DFT results

| crystal | space group | method | remark | highest Γ-point phonon frequency [cm-1] |
|---|---|---|---|---|
| In1 Pd1 Sr1 | P-62m, hexagonal | PET-MAD-S 1.6 (machine-learned potential) | without LO-TO splitting | 152 |
| Hg3 Se2 Te1 | Cc, monoclinic | DFT (PBEsol) | without LO-TO splitting | 172 |
| Hf4TaN4 | I4/m | DFT (PBEsol) | without LO-TO splitting | 587 |
| ordered Hg₀.₈Zn₀.₂S | I-4m2, tetragonal | DFT (PBEsol) | without LO-TO splitting | 283 |
| Hf2 Si2 W1 | P4/mbm, tetragonal | SevenNet-l3i5 (machine-learned potential) | without LO-TO splitting | 407 |
| MgLaCu2Ga2 | P-3m1 | DFT (PBEsol) | without LO-TO splitting | 259 |
| Mo1 N3 Ta2 | P-6m2, hexagonal | DFT (PBEsol) | without LO-TO splitting | 601 |
| Al1 Mg2 Pt1 | P6₃/mmc, hexagonal | EAM (force field) | without LO-TO splitting | 290 |
| Cu1 In1 Sn2 | P4/mmm, tetragonal | DFT (PBEsol) | without LO-TO splitting | 122 |
| Sc3Hf2N4 | C2/m | PET-OMAD-S (machine-learned potential) | without LO-TO splitting | 577 |
| Bi2 Nb4 Si1 | I4/mcm, tetragonal | PET-OMat-S (machine-learned potential) | without LO-TO splitting | 453 |
| Pd4 W1 | I4/m, tetragonal | DFT (PBEsol) | without LO-TO splitting | 226 |
| Mn1 Ru1 Ta2 | P4/mmm, tetragonal | MACE-MPA-0 (machine-learned potential) | without LO-TO splitting | 204 |
| W2Co3Ni3 | R32 | EAM (force field) | without LO-TO splitting | 340 |
| Nb3MoAl2C2 | P3m1 | DFT (PBEsol) | without LO-TO splitting | 657 |
| CdZn2S2Te | P3m1 | Stillinger-Weber (force field) | without LO-TO splitting | 425 |
| Bi4 Mg1 Sr2 Zn1 | I-4m2, tetragonal | SevenNet-0 (machine-learned potential) | without LO-TO splitting | 203 |
| Au8 Cu1 Ge2 | C2/m, monoclinic | r2SCAN meta-GGA | without LO-TO splitting | 182 |
| As1 Bi1 Te3 | P2₁/m, monoclinic | DFT (PBEsol) | without LO-TO splitting | 190 |
| Co3 Pd1 Pt1 | R3m, rhombohedral | r2SCAN meta-GGA | without LO-TO splitting | 279 |
| B1 Nb1 W1 | Cmcm, orthorhombic | DFT (PBEsol) | without LO-TO splitting | 617 |
| Ag2HgGeS3Te | Cm | DFT (PBEsol) | without LO-TO splitting | 359 |
| Co4 Ni1 Pt4 | I4/mmm, tetragonal | PET-OMat-S (machine-learned potential) | without LO-TO splitting | 232 |
| Al1 Ge2 La1 Ti1 | I-4m2, tetragonal | DFT (PBEsol) | without LO-TO splitting | 305 |
| In5AsSb4 | Imm2 | PET-OMat-S+D3(BJ) (machine-learned potential) | without LO-TO splitting | 205 |
| Al2 As1 Cu1 Se2 | I-4m2, tetragonal | PET-OMat-S (machine-learned potential) | without LO-TO splitting | 382 |
| LaAg2Sn2 | I4/mmm | DFT (PBEsol) | without LO-TO splitting | 199 |
| Au5 Ta1 | P4/mmm, tetragonal | PET-OMAD-S (machine-learned potential) | without LO-TO splitting | 165 |
| Fe4 Hf5 Ta1 | P4/mmm, tetragonal | PET-OMat-S (machine-learned potential) | without LO-TO splitting | 237 |
| Ir2 Mg1 Sn2 | P-3m1, trigonal | PET-OMat-S (machine-learned potential) | without LO-TO splitting | 285 |
| As1 N1 V2 | P6₃/mmc, hexagonal | DFT (PBEsol) | without LO-TO splitting | 589 |
| Hg1 S3 Zn2 | P3m1, trigonal | DFT-LDA | without LO-TO splitting | 355 |